Calculated properties

Tersoff (force field) run on trigonal ordered Si0.5Ge0.5 in P3m1, +0.8% biaxial strain in the (0001) plane finished: energy difference ΔE with respect to the unstrained lattice = 1.681 meV atom⁻¹, direction-averaged in-plane stress σip (positive for tension) = 1.564 GPa
DFT (PBEsol) run on tetragonal KCdSb in P4/nmm, +0.75% uniaxial strain along [110] finished: energy difference ΔE with respect to the unstrained lattice = 0.183 meV atom⁻¹, stress along the uniaxial loading direction (positive for tension) = 0.254 GPa
PET-MAD-S 1.6 (machine-learned potential) run on rhombohedral ordered CdSe0.5Te0.5 in R-3m, -1.2% biaxial strain in the (0001) plane finished: energy difference ΔE with respect to the unstrained lattice = 2.244 meV atom⁻¹, direction-averaged in-plane stress σip (positive for tension) = -1.173 GPa
PET-MAD-S 1.6 (machine-learned potential) run on tetragonal Ge2SiC in P-4m2, +2% biaxial strain in the (100) plane, other dimensions held finished: energy difference ΔE with respect to the unstrained lattice = 11.03 meV atom⁻¹, direction-averaged in-plane stress σip (positive for tension) = 5.134 GPa
DFT (PBE) run on tetragonal Ba2NbSnO6 in P4/mmm, +1.6% biaxial strain in the (110) plane finished: energy difference ΔE with respect to the unstrained lattice = 4.421 meV atom⁻¹, direction-averaged in-plane stress σip (positive for tension) = 3.236 GPa
DFT (PBE) run on monoclinic ordered Mg0.5Zn0.5O in Cm, +1% uniaxial strain along [100] finished: energy difference ΔE with respect to the unstrained lattice = 0.424 meV atom⁻¹, stress along the uniaxial loading direction (positive for tension) = 1.179 GPa
DFT (PBEsol) run on zinc-blende ZnS in F-43m, +0.5% biaxial strain in the (111) plane finished: energy difference ΔE with respect to the unstrained lattice = 0.433 meV atom⁻¹, direction-averaged in-plane stress σip (positive for tension) = 0.727 GPa
DFT (PBE) run on trigonal CdZrCSe in P3m1, +1% uniaxial strain along [0001] finished: energy difference ΔE with respect to the unstrained lattice = 0.179 meV atom⁻¹, stress along the uniaxial loading direction (positive for tension) = 0.416 GPa
WC run on Ag2GaAlS4 in I-4, +1.6% biaxial strain in the (001) plane finished: energy difference ΔE with respect to the unstrained lattice = 2.080 meV atom⁻¹, direction-averaged in-plane stress σip (positive for tension) = 0.978 GPa
PET-MAD-S 1.6 (machine-learned potential) run on ZnO in F-43m, +2% biaxial strain in the (111) plane, other dimensions held finished: energy difference ΔE with respect to the unstrained lattice = 9.472 meV atom⁻¹, direction-averaged in-plane stress σip (positive for tension) = 6.278 GPa
MACE-MPA-0 (machine-learned potential) run on hexagonal KCa4AsO3 in P-6m2, -2% biaxial strain in the (10-10) plane finished: energy difference ΔE with respect to the unstrained lattice = 3.354 meV atom⁻¹, direction-averaged in-plane stress σip (positive for tension) = -1.164 GPa
PET-OMAD-S (machine-learned potential) run on Cd6Se5Te in R3, +3% uniaxial strain along [0001] finished: energy difference ΔE with respect to the unstrained lattice = 4.621 meV atom⁻¹, stress along the uniaxial loading direction (positive for tension) = 1.749 GPa
DFT (PBEsol) run on trigonal Si6GeSn5 in P3m1, -3% biaxial strain in the (0001) plane finished: energy difference ΔE with respect to the unstrained lattice = 23.09 meV atom⁻¹, direction-averaged in-plane stress σip (positive for tension) = -4.763 GPa
EAM (force field) run on NiCu2Al in R-3m, +1.5% uniaxial strain along [0001] finished: energy difference ΔE with respect to the unstrained lattice = 1.248 meV atom⁻¹, stress along the uniaxial loading direction (positive for tension) = 2.093 GPa
DFT-LDA run on trigonal Sn2GeSe3 in P-3m1, +3% biaxial strain in the (10-10) plane finished: energy difference ΔE with respect to the unstrained lattice = 12.81 meV atom⁻¹, direction-averaged in-plane stress σip (positive for tension) = 2.781 GPa
RPBE run on orthorhombic ordered Sc0.75Al0.25N in Cmmm, -0.8% biaxial strain in the (001) plane finished: energy difference ΔE with respect to the unstrained lattice = 1.863 meV atom⁻¹, direction-averaged in-plane stress σip (positive for tension) = -3.530 GPa
MACE-MPA-0+D3(BJ) (machine-learned potential) run on hexagonal ordered W0.5Mo0.5S2 in P-6m2, -1.2% biaxial strain in the (0001) plane finished: energy difference ΔE with respect to the unstrained lattice = 5.735 meV atom⁻¹, direction-averaged in-plane stress σip (positive for tension) = -4.420 GPa
MACE-MPA-0 (machine-learned potential) run on orthorhombic PZT 50/50 in Amm2, +1.5% biaxial strain in the (001) plane finished: energy difference ΔE with respect to the unstrained lattice = 4.912 meV atom⁻¹, direction-averaged in-plane stress σip (positive for tension) = 3.592 GPa
SevenNet-0 (machine-learned potential) run on zinc-blende silver bromide, +1.5% biaxial strain in the (001) plane finished: energy difference ΔE with respect to the unstrained lattice = 0.505 meV atom⁻¹, direction-averaged in-plane stress σip (positive for tension) = 0.184 GPa
GFN1-xTB (tight binding) run on Co3NiSi8 in R-3m, +3% biaxial strain in the (0001) plane finished: energy difference ΔE with respect to the unstrained lattice = 16.75 meV atom⁻¹, direction-averaged in-plane stress σip (positive for tension) = 6.178 GPa
PBEsol+D3(BJ) run on trigonal ordered In0.25Ga0.75Sb in P3m1, -1.5% biaxial strain in the (0001) plane finished: energy difference ΔE with respect to the unstrained lattice = 5.230 meV atom⁻¹, direction-averaged in-plane stress σip (positive for tension) = -1.796 GPa
PBEsol+D3(BJ) run on Janus SnSSe, -1.2% biaxial strain in the (0001) plane finished: energy difference ΔE with respect to the unstrained lattice = 2.890 meV atom⁻¹, direction-averaged in-plane stress σip (positive for tension) = -1.676 GPa
DFT (PBE) run on hexagonal indium nitride, +0.5% biaxial strain in the (0001) plane finished: energy difference ΔE with respect to the unstrained lattice = 0.466 meV atom⁻¹, direction-averaged in-plane stress σip (positive for tension) = 1.179 GPa
DFT (PBEsol) run on trigonal CdZn2S2Te in P3m1, +1% biaxial strain in the (11-20) plane finished: energy difference ΔE with respect to the unstrained lattice = 1.175 meV atom⁻¹, direction-averaged in-plane stress σip (positive for tension) = 0.946 GPa